First-principles data

According to DFT (r2SCAN), a (101)-oriented MnU₂N₃ surface in Immm (U termination above N) has a perpendicular relaxation of the outermost uranium atoms away from the slab's central plane of -0.14 Å.
According to r2SCAN+rVV10 with HSE06 band edges, substitutional Be on the Al site in aluminum thiophosphate in P4̄2c (remark: further charges may be stable) has an acceptor level (0/-1) above Ev of 1.13 eV and an acceptor level (0/-1) below Ec of 2.60 eV.